Calculated properties

CCSD(T)//ωB97X-D3(BJ) gives the gas-phase dissociative electron attachment e⁻ + TiF4(NCMe) → TiF4⁻ + MeCN (NCMe: acetonitrile) (remark: not checked against measurements; some of this molecule's thresholds have a large triples correction) a thermochemical reaction threshold ΔE(0 K) of -1.07 eV.
r2SCAN-D4//ωB97X-D3(BJ) gives the polar dissociation of gaseous SbCl2(NiPr2) under electron impact (negative ion: SbCl2⁻, positive ion: rearranged NiPr2⁺) (remark: not checked against measurements; a ground state's spin is unsure) a thermochemical reaction threshold ΔE(0 K) of 5.17 eV.
ωB97M-V//ωB97X-D3(BJ) predicts that the gas-phase dissociative electron attachment e⁻ + IrCp(CO)(thf) → IrCp(thf)⁻ (as loosely held pieces) + CO (thf: tetrahydrofuran) (remark: not checked against measurements; a ground state's spin is unsure) has a thermochemical reaction threshold ΔE(0 K) of 2.49 eV.
B2GP-PLYP-D3(BJ)//ωB97X-D3(BJ) predicts that the gas-phase dissociative ionization e⁻ + Cu(nacnac)(CNMe) → Cu(CNMe)⁺ + nacnac + 2 e⁻ (CNMe: methyl isocyanide, nacnac: N,N'-dimethyl-2,4-pentanediiminato) (remark: not checked against measurements; spin-contaminated) has a thermochemical reaction threshold ΔE(0 K) of 10.12 eV.
ωB97M-V//ωB97X-D3(BJ) predicts that the gas-phase dissociative electron attachment e⁻ + CoF(iPr-amd) → Co(iPr-amd) + F⁻ (iPr-amd: N,N'-diisopropylacetamidinato) (remark: not checked against measurements) has a thermochemical reaction threshold ΔE(0 K) of 2.29 eV.
CCSD(T)//ωB97X-D3(BJ) gives the gas-phase dissociative ionization e⁻ + PdCp(NH2) → PdCp + NH2⁺ + 2 e⁻ (remark: not checked against measurements; some of this molecule's thresholds have a large triples correction; a structure keeps a stray imaginary mode) a thermochemical reaction threshold ΔE(0 K) of 13.62 eV.
ωB97M-V//ωB97X-D3(BJ) gives the gas-phase electron-impact process TiCl4·THF + e⁻ → TiCl3·THF + Cl⁺ + 2 e⁻ (thf: tetrahydrofuran) (remark: not checked against measurements) a thermochemical reaction threshold ΔE(0 K) of 15.84 eV.
PBE0-D3(BJ)//ωB97X-D3(BJ) predicts that the gas-phase dissociative ionization e⁻ + CoCp(py) → Co(py)⁺ + Cp + 2 e⁻ (py: pyridine) (remark: not checked against measurements) has a thermochemical reaction threshold ΔE(0 K) of 9.05 eV.
CCSD(T)//ωB97X-D3(BJ) predicts that the gas-phase dissociative ionization e⁻ + LaCl2(SMe) → LaCl2 + SMe⁺ (rearranged) + 2 e⁻ (remark: not checked against measurements) has a thermochemical reaction threshold ΔE(0 K) of 11.61 eV.
B2GP-PLYP-D3(BJ)//ωB97X-D3(BJ) predicts that the gas-phase dissociative ionization e⁻ + CoFCl(tmeda) → CoFCl⁺ + tmeda + 2 e⁻ (tmeda: tetramethylethylenediamine) (remark: not checked against measurements) has a thermochemical reaction threshold ΔE(0 K) of 13.29 eV.
ωB97M-V//ωB97X-D3(BJ) gives the gas-phase dissociative electron attachment e⁻ + Co(MeCp)(chd) → Co(chd)⁻ + MeCp (chd: 1,3-cyclohexadiene) (remark: not checked against measurements; the double hybrid and the other functionals disagree; a ground state's spin is unsure) a thermochemical reaction threshold ΔE(0 K) of 3.68 eV.
ωB97M-V//ωB97X-D3(BJ) predicts that the gas-phase dissociative ionization e⁻ + Mn(EtCp)(OH) → Mn(EtCp)⁺ + OH + 2 e⁻ (remark: not checked against measurements) has a thermochemical reaction threshold ΔE(0 K) of 10.71 eV.
ωB97M-V//ωB97X-D3(BJ) gives the gas-phase ion-pair formation e⁻ + Ti(CH2tBu)Cl3 → Ti(CH2tBu)Cl2⁺ (rearranged) + Cl⁻ + e⁻ (remark: not checked against measurements) a thermochemical reaction threshold ΔE(0 K) of 7.61 eV.
PBE0-D3(BJ)//ωB97X-D3(BJ) gives the gas-phase dissociative electron attachment e⁻ + CoCp(SMe2) → CoCp⁻ + Me2S (remark: not checked against measurements; a structure keeps a stray imaginary mode) a thermochemical reaction threshold ΔE(0 K) of 0.66 eV.
B2GP-PLYP-D3(BJ)//ωB97X-D3(BJ) gives the gas-phase dissociative ionization e⁻ + SbMe2(SMe) → SbMe2 + SMe⁺ (rearranged) + 2 e⁻ (remark: not checked against measurements) a thermochemical reaction threshold ΔE(0 K) of 10.44 eV.
B2GP-PLYP-D3(BJ)//ωB97X-D3(BJ) gives the gas-phase dissociative ionization e⁻ + GeMe3(NiPr2) → GeMe3⁺ + NiPr2 + 2 e⁻ (remark: not checked against measurements) a thermochemical reaction threshold ΔE(0 K) of 9.43 eV.
ωB97M-V//ωB97X-D3(BJ) gives the gas-phase dissociative electron attachment e⁻ + TiCl3(hfac) → TiCl3 + hfac⁻ (hfac: hexafluoroacetylacetonato) (remark: not checked against measurements) a thermochemical reaction threshold ΔE(0 K) of -0.49 eV.
B2GP-PLYP-D3(BJ)//ωB97X-D3(BJ) predicts that the gas-phase dissociative ionization e⁻ + PH2(NiPr2) → PH(NiPr2)⁺ + H + 2 e⁻ (remark: not checked against measurements) has a thermochemical reaction threshold ΔE(0 K) of 9.26 eV.
r2SCAN-D4//ωB97X-D3(BJ) predicts that the gas-phase dissociative electron attachment e⁻ + MnEt(CO)5 → MnEt(CO)4⁻ (rearranged) + CO (remark: not checked against measurements) has a thermochemical reaction threshold ΔE(0 K) of -0.60 eV.
B2GP-PLYP-D3(BJ)//ωB97X-D3(BJ) gives the gas-phase dissociative electron attachment e⁻ + Ti(vinyl)(NMe2)3 → Ti(vinyl)(NMe2)2⁻ (rearranged) + NMe2 (remark: not checked against measurements) a thermochemical reaction threshold ΔE(0 K) of 3.52 eV.
CCSD(T)//ωB97X-D3(BJ) predicts that the gas-phase dissociative ionization e⁻ + SiF2(NMe2) → SiF2 + NMe2⁺ (rearranged) + 2 e⁻ (remark: not checked against measurements) has a thermochemical reaction threshold ΔE(0 K) of 7.79 eV.
PBE0-D3(BJ)//ωB97X-D3(BJ) gives the gas-phase dissociative electron attachment e⁻ + Pd(OH)(dmap) → Pd(OH) + dmap⁻ (dmap: 1-dimethylamino-2-propoxo) (remark: not checked against measurements) a thermochemical reaction threshold ΔE(0 K) of 1.31 eV.
PBE0-D3(BJ)//ωB97X-D3(BJ) predicts that the gas-phase ion-pair formation e⁻ + YCl2(NEt2) → YCl2⁻ + NEt2⁺ (rearranged) + e⁻ (remark: not checked against measurements) has a thermochemical reaction threshold ΔE(0 K) of 7.48 eV.
PBE0-D3(BJ)//ωB97X-D3(BJ) predicts that the gas-phase dissociative electron attachment e⁻ + AsH(OiPr)2 → As(OiPr)2 + H⁻ (remark: not checked against measurements) has a thermochemical reaction threshold ΔE(0 K) of 2.21 eV.
B2GP-PLYP-D3(BJ)//ωB97X-D3(BJ) predicts that the gas-phase dissociative electron attachment e⁻ + WF6(thf) → WF5(thf)⁻ + F (thf: tetrahydrofuran) (remark: not checked against measurements) has a thermochemical reaction threshold ΔE(0 K) of 2.23 eV.
CCSD(T)//ωB97X-D3(BJ) gives the gas-phase ion-pair formation e⁻ + Mo(MeCp)(NO) → Mo(MeCp)⁺ + NO⁻ + e⁻ (remark: not checked against measurements; some of this molecule's thresholds have a large triples correction; a ground state's spin is unsure; spin-contaminated) a thermochemical reaction threshold ΔE(0 K) of 9.22 eV.
ωB97M-V//ωB97X-D3(BJ) predicts that the gas-phase ion-pair formation e⁻ + Nb(O)H(OiPr)2 → NbH(OiPr)2⁺ + O⁻ + e⁻ (remark: not checked against measurements) has a thermochemical reaction threshold ΔE(0 K) of 12.40 eV.
CCSD(T)//ωB97X-D3(BJ) gives the gas-phase dissociative ionization e⁻ + VCl3(NMe2) → VCl2(NMe2)⁺ + Cl + 2 e⁻ (remark: not checked against measurements; some of this molecule's thresholds have a large triples correction; spin-contaminated) a thermochemical reaction threshold ΔE(0 K) of 11.48 eV.
CCSD(T)//ωB97X-D3(BJ) predicts that the gas-phase dissociative ionization e⁻ + AuCl(PMe3) → Au(PMe3) + Cl⁺ + 2 e⁻ (remark: not checked against measurements) has a thermochemical reaction threshold ΔE(0 K) of 17.52 eV.
ωB97M-V//ωB97X-D3(BJ) gives the gas-phase dissociative ionization e⁻ + MnCp(CO)(CNMe) → Mn(CO)(CNMe)⁺ + Cp + 2 e⁻ (CNMe: methyl isocyanide) (remark: not checked against measurements; a ground state's spin is unsure) a thermochemical reaction threshold ΔE(0 K) of 8.77 eV.
r2SCAN-D4//ωB97X-D3(BJ) gives the gas-phase dissociative electron attachment e⁻ + PdCl2(tmeda) → PdCl2⁻ + tmeda (tmeda: tetramethylethylenediamine) (remark: not checked against measurements) a thermochemical reaction threshold ΔE(0 K) of -0.54 eV.
B2GP-PLYP-D3(BJ)//ωB97X-D3(BJ) predicts that the gas-phase dissociative electron attachment e⁻ + SnF(hmds) → Sn(hmds) + F⁻ (hmds: bis(trimethylsilyl)amido) (remark: not checked against measurements) has a thermochemical reaction threshold ΔE(0 K) of 1.88 eV.